Simulation summary

Calculations on scandium gallium aluminum nitride (ScGaAlN<sub>3</sub>) (space group Imm2) with evGW@r2SCAN yield a computed band-gap energy of 3.50 eV.

Calculations on BaCaOTe (space group P6<sub>3</sub>mc) with DFT (r2SCAN) yield a computed direct gap E<sub>g</sub>,dir of 2.788 eV.